DFT results

At the r²SCAN level, YVSb3 in Pbcm shows an energy of formation of -0.64 eV per atom.

At the r²SCAN level, HfAu6Zn5 in P2/m shows a reflectance (450 nm) of 69 %, a reflectance (550 nm) of 67 %, a reflectance (633 nm) of 69 % and a reflectance (650 nm) of 70 %.